Computed values

Compound & Symmetry & System & Functional & Remark & Result \\
\hline
Rh5Pt4 & I4/mmm & - & the Boltzmann equation for a metal (on r2SCAN's electron-phonon coupling, with PBEsol's spin-orbit correction) & - & electronic mean free path ℓ at room temperature from r²SCAN, with any spin–orbit coupling correction included 3.6 nm; phonon contribution to the electrical resistivity at room temperature at the r2SCAN level, with any spin-orbit coupling (SOC) correction included 16.51 μΩ·cm; r2SCAN square-wire resistivity ρ (w = 8 nm, T = 300 K, any SOC correction included) 22.7 μΩ·cm; r2SCAN Drude scattering time τ of electrons at room temperature, including any SOC correction 8.6 fs; ratio of the largest to the smallest principal resistivity 1.04; smallest principal value of the phonon-limited resistivity tensor at room temperature 16.14 μΩ·cm \\
CaCoN & P4_2/mmc & - & r2SCAN+DMFT at 600 K with a fixed double counting, paramagnetic, with an assumed rate for phonons & - & dc resistivity ρ at T = 600 K (DMFT) 100 μΩ·cm; DMFT thermopower in the paramagnetic state at 600 K 5 uV/K \\
Tb2SnSe4 & P2/m & - & HSE06 & - & volume per atom 29.3 Å3/atom \\
Y6BiO12 & R-3 & - & r2SCAN & - & volume per atom 13.9 Å3/atom \\
beta-LiErO2 & - & - & HSE06 & 4f levels left out & calculated direct band gap 5.81 eV; calculated SOC-corrected band gap 5.78 eV \\
calcium pyrovanadate & P-1 & - & r2SCAN, without spin-orbit coupling, over all directions & or more & CBM effective mass 50.00 m_0 \\
tin ditelluride & P-3m1 & - & r2SCAN+rVV10 & - & K0 22 GPa \\
RbHfF5 (101) surface & Cmce & - & r2SCAN & - & specific surface energy 0.33 J m⁻² \\
BaNiGe & Pnma & - & r2SCAN+rVV10 & - & formation energy per atom -0.55 eV per atom \\
double perovskite Ba2InSbO6 & - & - & r2SCAN's bands fitted to HSE06's (with spin-orbit coupling) & - & energy gap Eg of the band structure used, at the HSE06+SOC level 2.62 eV \\
Hf7B6CN2 & Cmmm & temperature: 300, mass of: Hf, mass: 45.0 & Boltzmann equation in r2SCAN, with Hf's mass set to 45 & - & mean phonon Γ/ω at room temperature (r2SCAN BTE, atomic mass of one species altered) 0.43 %; relative coherence contribution to the lattice thermal conductivity at room temperature (BTE, r2SCAN, one element's mass changed) 1.14 %; relative weight of four-phonon processes in the scattering of heat-conducting phonons at room temperature after changing the mass of one atomic species (r2SCAN Boltzmann transport) 3.2 %; phonon mean free path at 50% cumulative lattice thermal conductivity at room temperature (BTE, r2SCAN, one element's mass changed) 77.0 nm \\
HoCrO4 & I41/amd & - & r2SCAN+U & - & shear modulus 53 GPa; Young's modulus E 143 GPa \\
Sr3Mo2O7 & C2/c & - & r2SCAN+U & - & density ρ 5.68 g/cm^3; E_compound − E_competing phases -3 meV atom⁻¹ \\
Zr4Al5 (101) surface & I4/mmm & - & r2SCAN & - & work function φ 3.89 eV \\
Cs2LiTmCl6 & Fm-3m & - & HSE06 & 4f levels left out & calculated direct band gap 6.63 eV; calculated SOC-corrected band gap 6.53 eV \\
Si2(CN2)N2 (100) surface & Aea2 & - & r2SCAN+rVV10 & - & specific surface energy 1.50 J m⁻² \\